Simulation summary

| formula | system | theory | remark | ¹⁷O quadrupole coupling constant (C_Q) [MHz] |
|---|---|---|---|---|
| amorphous InGaZnO4 (cooled at 270 K/ps) | O atom (bonded to 2 In, 1 Ga and 1 Zn; to 1 In, 1 Ga and 1 Zn without the defect; 3.87 Å from the defect) at an O vacancy (charge +2; the missing O was bonded to 1 In, 1 Ga and 2 Zn; nearest metals Ga at 2.2 Å, In at 2.4 Å, Zn at 2.7 Å, Zn at 2.9 Å and Ga at 3.3 Å) | LAK on r²SCAN geometries | such values missed their lab check; a learned potential made the glass | -2.58 |